formula & space group & case & functional & remark & result \\
\hline
thermal ALD of PtSi on Si-terminated PtSi(011) (axes b < a < c) from Pt(MeCp)(CH3)3, then Si3H8 & - & doses: 10 Pa for 2 s then 100 Pa for 10 s, with 5 s purges & a mean-field microkinetic model on rev-vdW-DF2 (worse than guessing on published processes) & this model missed its lab check; growth from the precursor alone may be false; the model has no sink for the precursor's carbon, so any that stays limits growth; saturation is unsure, as dense layers rebuild the surface; no growth of PtSi, with solid SiC favoured; that may be false, as this functional puts deposition too far uphill; not yet steady & net Pt gain per ALD cycle at a substrate temperature of 100 °C 0.00 atoms/nm²; net Si gain per ALD cycle at a substrate temperature of 100 °C 0.00 atoms/nm² \\
the gas-phase dissociation GeMe2(OH)2⁺ → GeMe(OH)2⁺ + CH3 & - & - & ωB97M-V//ωB97X-D3(BJ) & not checked against measurements & 0 K dissociation energy 0.77 eV \\
clean Pt(111) & - & one impact of a neutral 6.8 eV Xe atom, incident at 30° from the normal, on a line that passes 0.92 Å from Pt at the top and 1.86 Å from Pt at the top, slab at 0 K, depths below the host's highest atom, negative above it & r²SCAN molecular dynamics & one trajectory, not a mean & potential energy change at 1.3 fs -0.06 eV; potential energy change at 24.1 fs -0.11 eV; potential energy change at 44.5 fs -0.10 eV; potential energy change at 65.2 fs 0.21 eV; potential energy change at 86.9 fs 1.52 eV; potential energy change at 113.9 fs 3.85 eV \\
gas-phase reaction of W(CO)$_5$ with SiH$_4$ giving the oxidative-addition product WH(SiH$_3$)(CO)$_5$ & - & - & ωB97M-V on a saddle from the learned potential OrbMol-v2 & not checked against measurements; DFT didn't confirm this saddle & electronic energy of the transition state for step 2 of 2 on the singlet pathway relative to the separated reactants -101.3 kJ/mol \\
reconstructed hydroxylated hexagonal La$_2$O$_3$(0001) with OH groups after adsorption of 0.8 HCl/nm² & - & 1.20 nm² cell & rev-vdW-DF2//r²SCAN+rVV10 & - & modification-induced vacuum level shift, measured against the potential deep inside the slab 0.94 eV \\
zinc-blende AlAs & F-43m & interstitial Cu, charge +1, no free-carrier scattering, 1e20 defects/cm³ & r²SCAN + T-matrix and Boltzmann transport & this method missed its lab check on dopants that give free carriers; the defect's scattering is probably a little low & mean phonon relaxation rate due to defect scattering at 0.5 THz 0.018 ns⁻¹; mean phonon relaxation rate due to defect scattering at 1 THz 0.67 ns⁻¹; mean phonon relaxation rate due to defect scattering at 1.5 THz 41 ns⁻¹; mean phonon relaxation rate due to defect scattering at 2 THz 69 ns⁻¹; mean phonon relaxation rate due to defect scattering at 3 THz 69 ns⁻¹; mean phonon relaxation rate due to defect scattering at 4 THz 110 ns⁻¹ \\
perovskite SrTiO3 & - & (110) film at +0.5% biaxial strain, space group Cc, pseudocubic axes a ≤ b & LDA & the same calculation in r2SCAN+rVV10 missed its lab check; functionals disagree on how polar it is; the cell is polar, so this may be a frozen ferroelectric's response; its symmetry isn't settled; r2SCAN+rVV10 missed a lab check of how strain shifts anatase's soft mode; omits the quantum motion that keeps real SrTiO3 non-polar & ω$_{soft}$ (E ∥ a) 19 cm^-1; frequency of the soft mode polarized along b 19 cm^-1; c-axis soft-mode frequency 19 cm^-1; relative contribution of the soft mode to the lattice dielectric constant along a 0.60; relative contribution of the soft mode to the lattice dielectric constant along b 0.58; fraction of the c-axis ionic permittivity due to the soft mode 0.80 \\
low-cristobalite SiO$_2$(101) with 4.9 single silanol groups per square nanometre & - & reaction O-H* + Sb(OEt)3 → O-Sb(OEt)2* + EtOH (first ligand exchange), 1.63 nm² cell & transition-state theory on ωB97M-V//r²SCAN+rVV10 with a CCSD(T) cluster correction & r2SCAN+rVV10 missed its lab check on barriers; a lower path may exist & log₁₀ of the first-order rate constant for reaction from the adsorbed state, in s⁻¹, at 100 °C 4.3; log₁₀ of the first-order rate constant for reaction from the adsorbed state, in s⁻¹, at 200 °C 6.1; log₁₀ of the first-order rate constant for reaction from the adsorbed state, in s⁻¹, at 300 °C 7.2; log₁₀ of the first-order rate constant for reaction from the adsorbed state, in s⁻¹, at 400 °C 8.0 \\